Computed values

## Pt₂CuZn (P4/mmm), element: Zn
PBEsol, harmonic results
single-axis r.m.s. vibration amplitude of zinc at 298 K calculated with the PBEsol functional: 0.081 Å